According to r²SCAN+rVV10, wurtzite Al0.67Sc0.33N:Zn (18.8% of cation sites) with compensating N vacancies (6.25% of N sites) (σ = 0, Al23Sc16Zn9N45 SQS (one configuration), homogeneous P reversal, wurtzite → h-BN-like → inverted wurtzite) has a P_sp (half the switching charge along c) of 80.3 μC/cm², a mean anion displacement relative to the cations of 0.841 angstrom and a path-averaged effective charge of an anion of -3.04 e.